Computed values

When the (11-20) surface of hcp Fe (P63/mmc) (7.3 Å thick film) is calculated with PW91 (remark: doubtful), the workfunction is 4.5 eV. Experiment gives Fe (α, Im-3m) a work function of 4.48 eV (Richardson work function, not temperature-corrected, thermionic emission).
We ran LDA on the (010) surface of Ni2GeSi (P21/m) (5.1 Å film) and found that its workfunction is 4.6 eV.
When the (11-20) surface of Zr2CN (R-3m) (9.9 Å film) is calculated with rVV10, the workfunction is 3.5 eV.
We ran r2SCAN+D3(BJ) on the (001) surface of W2MoSi6 (C222) (19.8 Å thick film) and found that its workfunction is 4.1 eV.